Computed values

At the r²SCAN + spin-orbit coupling + Boltzmann transport with a constant relaxation time level, HfRh3 in Pm-3m (r2SCAN structure) (remark: the same calculation in r2SCAN missed its lab check on Hall coefficients for a constant mean free path) shows an ordinary weak-field Hall coefficient at 295 K (negative if electron-like) of 1.95 ×10⁻¹⁰ m³/C. According to RPBE, metallic rhodium in Fm-3m (uniaxial tension along [100] superimposed on a constant hydrostatic pressure of 4 GPa, other stress components relaxed, stress and strain relative to the hydrostatic state) (remark: not checked against measurements; in r2SCAN an instability sets in before the peak) has an ideal tensile strength (first peak of the true stress) of 35.4 GPa and an engineering tensile strain at the peak stress of 32.5 %. According to PBEsol (partly with r²SCAN force constants) + T-matrix and Boltzmann transport, Si_Ga in gallium(III) antimonide (1E20 defects/cc, defect charge +1, free-carrier scattering off) (remark: the same calculation in r2SCAN missed its lab check on dopants that give free carriers; the defect's scattering is probably a little low; the host's gap nearly or wholly closes in this functional) has a mean phonon-defect scattering rate (0.5 THz) of 0.013 ns⁻¹, a mean phonon-defect scattering rate (1 THz) of 0.35 ns⁻¹, a mean phonon-defect scattering rate (1.5 THz) of 11 ns⁻¹, a mean phonon-defect scattering rate (2 THz) of 28 ns⁻¹ and a mean phonon-defect scattering rate (3 THz) of 0.48 ns⁻¹. At the r2SCAN level, wurtzite GaN with Lu on 8.33% of the cation sites ((0001) film at +3% biaxial strain, one quasi-random Ga44Lu4N48 cell) (remark: the same calculation in r2SCAN+rVV10 missed its lab check) shows an optical permittivity perpendicular to c of 5.77 and an optical permittivity along c of 5.75. According to r²SCAN on r²SCAN+rVV10 geometries, a freestanding (-111)-oriented monoclinic Hf0.5Zr0.5O2 (P21/c) thin film with a thickness of 6 cation layers (Hf and Zr in alternate planes, bare, doped with 2 N for O and 1 O vacancy per 44 Å² cell, dopants in the second cation layer) (remark: not checked against measurements; includes a move of the O vacancy to the surface) has a solution energy (taking up NH3 and giving off H2O) of 2.807 eV per N and a change on doping in the vacuum-level step (face near the dopants minus far face) of -0.56 eV. According to scalar-relativistic MP2, an isolated neutral S–Ba atom pair (lowest-lying state found, central collision (b = 0), energy in the centre-of-mass frame) (remark: not checked against measurements) has a distance of closest approach (at 1000 eV) of 0.585 Å. According to harmonic transition-state theory on RPBE//rev-vdW-DF2, the reaction AlClI2* → AlClI* + I* on Al/Co-terminated CoAl(110) (remark: a bond is so stretched that an adsorbate may be little more than its pieces) has a log10 of the backward rate constant in s⁻¹ (300 °C, per site at unit coverages) of 6.3. According to ωB97M-V//ωB97X-D3(BJ), the gas-phase reaction Hf(CH3)2Cp2 + cyclo[OSiH2OSiH2] → Hf(OSiH2OSiH2(cyclo[CHCHCHCHCH]))(CH3)2Cp (second reactant: a molecular model of a siloxane ring of two Si; surface modeled: silica) has a Eckart tunneling factor at the highest transition state (100 °C) of 1, a Eckart tunneling factor at the highest transition state (200 °C) of 1, a Eckart tunneling factor at the highest transition state (300 °C) of 1 and a Eckart tunneling factor at the highest transition state (400 °C) of 1. At the rev-vdW-DF2 level, CH2CCHC(CH2)OH on the Si-terminated PtSi(011) surface (axes b < a < c) shows a zero-point energy change on adsorption of 0.07 eV, a net Bader charge on the adsorbate of -1.15 e, a work function change on adsorption (one adsorbate per 1.58 nm²) of -0.39 eV and a highest harmonic wavenumber of the adsorbate of 3589 cm-1. At the r²SCAN-D4//PBE0-D3(BJ) level, the gas-phase reaction Ga(CF3)Cl2 → Ga(CF3)Cl + Cl (remark: not checked against measurements) shows a bond dissociation enthalpy at 298 K of 404.3 kJ/mol. At the RPBE//rev-vdW-DF2 level, the reaction Hdmap* → dmap* + H* on Ni/Si-terminated NiSi(010) (axes b < a < c) (Hdmap: 1-dimethylamino-2-propanol, dmap: 1-dimethylamino-2-propoxide) shows an activation barrier from the adsorbed reactant of 0.28 eV and an energy of the transition state relative to the gas-phase reactant of 0.38 eV. According to HSE06, monoclinic (P21/c) ZrO2 with Ge on 3.12% of the cation sites and uncompensated vacancies on 1.56% of the O sites (stress-free, one quasi-random Zr31GeO63 cell) (remark: not checked against measurements) has a computed band gap (counting any defect levels) of 3.57 eV. At the HSE06 at r²SCAN's lattice level, the B_Ge–H_i pair in zinc-blende SiGe in F-43m (an ordered alloy, charge 0, C3v symmetry, local vibrational mode: the 3rd highest of 6) shows a harmonic wavenumber (64-site cell, one k-point) of 559 cm-1. At the rev-vdW-DF2 level, amidinate ligand loss Al(Me-amd)(CH3)* → Al(CH3)* + Me-amd* on mixed Al/Sc-terminated Al3Sc(111) (Me-amd: N,N'-dimethylacetamidinate) (remark: DFT didn't follow the whole path) shows a Al-N distance in the transition state (breaking bond) of 2.00 Å, a magnitude of the transition state's imaginary frequency (rigid slab) of 116 cm-1, a net Bader charge on the adsorbate in the transition state of -0.58 e and a zero-point correction to the forward barrier of 0.00 eV. According to optB88-vdW//r²SCAN+rVV10, MoCl5 adsorbed on a full inhibitor layer of methanethiol (bound by MeSH → CH3S* + ½ H2; 8.1 per nm²), less one molecule per cell, on pristine W(110) (surface cell area 1.48 nm²) (remark: not checked against measurements; the adsorbed precursor is ionized, so this holds only at about one per cell; the reference layer relaxed to a lower form) has a molecular adsorption energy (negative if bound) of -2.20 eV. At the PBEsol + a wind-force scattering model level, the jump of one host Nb atom into a neighboring Nb vacancy in Nb3Al in Pm-3n (3.18 Å jump with fractional vector -0.25, 0.5, -0.25) (remark: the same calculation in r2SCAN missed its lab check; the lattice has imaginary phonons in one or more functionals; its sign is often wrong in transition metals) shows an electron-wind coefficient K, the wind's effective charge times the resistivity (negative if pushed along the electron flow) (current along the jump) of -58 μΩ cm.